* a-TiO2 with an OH site density of 4.1 sites/nm², reaction Hf(MeCp)2Me(OMe) → Hf(MeCp)2(OMe)* + Me* (Hf(MeCp)2Me(OMe) = methoxo(methyl)bis(methylcyclopentadienyl)hafnium), 1.46 nm² supercell: HSE06-D3(BJ)//r²SCAN+rVV10 (remark: r2SCAN+rVV10 missed its lab check on barriers; a lower path may exist; one patch of a glass that a learned potential made; the saddle covers only part of the step) E_a from the adsorbed state 0.98 eV, transition-state level, with the zero of energy at the separated reactants -0.81 eV
* glassy Ga2O3, Ga atom (bonded to 5 O; to 4 O without the defect; 3.35 Å from the defect) at an O vacancy (charge +2; the missing O was bonded to 3 Ga; nearest metals Ga at 2.3 Å, Ga at 2.4 Å, Ga at 2.7 Å, Ga at 3.0 Å and Ga at 3.3 Å): r2SCAN meta-GGA (remark: such values missed their lab check; a learned potential made the glass) ⁷¹Ga quadrupole coupling C_Q (eQV_zz/h) 17.7 MHz, asymmetry η_Q of the quadrupole coupling tensor 0.49
* monoclinic GaInO4Zn (P2/m), interstitial O complexed with Al at the Zn position, Ga and Zn ordered in rows, charge 0, spin 1/2, about C1 symmetry, nucleus: O with 2 Ga at 1.83 to 1.88 Å and 2 Zn at 2.05 to 2.25 Å, 2.49 Å from the atom with the most spin: r²SCAN on HSE06 geometries (remark: this charge is never the stable one) ¹⁷O C_Q 4.02 MHz, spin-up minus spin-down electron count in the atom's Voronoi cell 0.029 electrons
* cubic diamond (C), substitutional Hf dopant, charge state q = 0: r²SCAN + T-matrix and Boltzmann transport (remark: this method missed its lab check) n_defect for a 10% reduction in κ_L at room temperature 6.3e+17 cm^-3, n_defect for a 50% reduction in κ_L at room temperature 1.1e+19 cm^-3